First-principles data

compound; space group; system; functional; remark; separation of the neighboring tantalum atoms pulled apart most under tensile loading to 27% strain [Å]; separation of the neighboring tantalum atoms pulled apart most under tensile loading to 30% strain [Å]; separation of the neighboring tantalum atoms pulled apart most under tensile loading to 33% strain [Å]; separation of the neighboring tantalum atoms pulled apart most under tensile loading to 36% strain [Å]; separation of the neighboring tantalum atoms pulled apart most under tensile loading to 39% strain [Å]
cubic Ta; #229; uniaxial deformation normal to the (110) planes, Poisson effect suppressed; r2SCAN; past the first instability in r2SCAN; 3.395; 3.456; 3.518; 3.580; 3.642